DFT results

| crystal | symmetry | system | theory | volume per atom [Å³ per atom] |
|---|---|---|---|---|
| trigonal InB2N3 | P3m1 | - | SevenNet-l3i5 (machine-learned potential) | 8.9 |
| rhombohedral IGZO | R3m | at 4 GPa | MACE-MPA-0 (machine-learned potential) | 11.9 |
| orthorhombic ordered Zr0.5Ti0.5TaMo3 | Amm2 | - | DFT (r2SCAN) | 16.6 |
| tetragonal Mo7Ag | P4/mmm | - | DFT (PBEsol) | 15.5 |